Computed values

| crystal | system | theory | smallest bond length d(Al–N) [Å] | longest Al–N bond [Å] |
|---|---|---|---|---|
| AlN(10-10), with one F on each top Al and one H on each top N | surface Al atom (bonded to 4 N; 2.4 Å below the surface's top heavy atom; one of 6 alike) | r²SCAN+rVV10 | 1.88 | 1.89 |